Q: What does HSE06 on r2SCAN+rVV10 geometries give for single-layer SnTe with the SnS-type structure (zigzag lattice constant changed by +4%, armchair unchanged, internal coordinates relaxed from a polar input structure) (remark: not checked against measurements; another form is lower than the polar one)?
A: The in-plane 2D polarization is 225 pC/m and the effective charge of a metal atom over its polar displacement is 5.5 e.

Task: estimate the HSE06 on r2SCAN+rVV10 geometries result for the SnS monolayer (SnS structure type) (biaxial strain: -1%, starting geometry for relaxation: polar) (remark: not checked against measurements).
Answer: in-plane 2D polarization 333 pC/m and effective charge of a metal atom over its polar displacement 4.4 e